DFT results

T-Mg<sub>3</sub>Mn<sub>2</sub>Al<sub>18</sub> was studied in r²SCAN, where its Mg-projected mean phonon frequency equals 183 1/cm, its Mn-projected mean phonon frequency equals 205 1/cm and its Al-projected mean phonon frequency equals 244 1/cm.
LiDyO<sub>2</sub> (#62) was studied in r²SCAN, where its Li-projected mean phonon frequency equals 417 1/cm, its Dy-projected mean phonon frequency equals 142 1/cm and its O-projected mean phonon frequency equals 396 1/cm.